GaSb(100) (F-43m)/InGaSb2(001) (P-4m2) [zincblende (100)], coincidence cell 4 was studied in r²SCAN+rVV10, where its separation work equals 1.70 J/m².
Within r2SCAN, In6IrSr [P4/mmm, No. 123] is found to have an electric field gradient (EFG) V_zz at iridium nuclei of -0.35 ×10²¹ V/m² and a η_Q(Ir) of 0.00.
Within r2SCAN, the 197Au Mössbauer spectrum of AlAu2Mg3 [Ibam, No. 72] is found to have a Mössbauer quadrupole splitting of gold of -1.73 mm/s, an electric field gradient (EFG) V_zz at gold nuclei of -16.0 ×10²¹ V/m² and a η_Q(Au) of 0.31.
Within HSE06, Ba on Hf's site next to C on O's site in monoclinic HfO2 [P21/c] (remark: the host may rearrange around Ba_Hf–C_O(+6); Ba_Hf–C_O(+6) may not be converged) is found to have a metastable trap level E_t − E_v (6+/5+) of 0.61 eV and a metastable trap depth E_c − E_t (6+/5+) of 5.12 eV.
Within r2SCAN, the 197Au Mössbauer spectrum of Li3AuS2 [Ibam] is found to have a Mössbauer quadrupole splitting of gold of -5.44 mm/s, an electric field gradient (EFG) V_zz at gold nuclei of -50.1 ×10²¹ V/m² and a η_Q(Au) of 0.38.
Within r²SCAN+rVV10, P6/mmm ThNi2(0001) on P2/c ScTaO4(010) is found to have an interface dipole Δ of 1.03 eV.
Within r²SCAN+U shifted to the HSE06 gap, Lu2V2O7 [P1] is found to have a real part of the complex refractive index at 589 nm of 2.19.
Within r²SCAN with spin–orbit coupling, FeZr6Hf2 [P-62m, No. 189] is found to have a μ_orb of Fe (spins ∥ c) of 0.019 Bohr magnetons and a Fe orbital moment for magnetization along the a axis of 0.019 Bohr magnetons.
Within r²SCAN+rVV10, I-42d AgGaS2(101) on I-42d MgGeP2(101), fit 2 is found to have a separation work of 0.96 J/m² and an interface dipole Δ of 0.77 eV.
BiSb3Te3S3 [Cm] was studied in HSE06 with spin–orbit coupling, where its intrinsic Seebeck coefficient at 300 K with DOS scattering equals -45 μV/K.
Holes in Sb8Te9 [R-3m, No. 166] was studied in HSE06 with spin–orbit coupling, where its S at carrier concentration 1e+18 cm⁻³ and T = 600 K equals 7 μV/K.
Within r²SCAN+rVV10, C31H24N9O [P1] is found to have a computed energy band gap of 0.29 eV.
Cu3CoY4 [Pmm2, No. 25] was studied in r²SCAN with spin–orbit coupling, where its MAE per unit volume equals 0.037 MJ/m³ and its magnetic anisotropy energy (MAE) equals 0.040 meV per magnetic atom.
Within r2SCAN, AuNb [Cmme, No. 67] is found to have a η_Q(Nb) of 0.13, an electric field gradient (EFG) V_zz at gold nuclei of 4.59 ×10²¹ V/m² and a η_Q(Au) of 0.24.
Within r2SCAN, Ba4Sr3Ag [P4/mmm] is found to have a cohesive energy per atom of 2.13 eV atom⁻¹, an electronic density of states at the Fermi level N(E_F) of 0.59 per eV per atom, a bare Sommerfeld coefficient of 11.20 mJ/(mol K²) and a volumetric mass density of 3.51 g/cc.
Within r²SCAN+rVV10, a Bi2Te2Se/GaS heterobilayer is found to have an interface dipole Δ of 0.032 eV.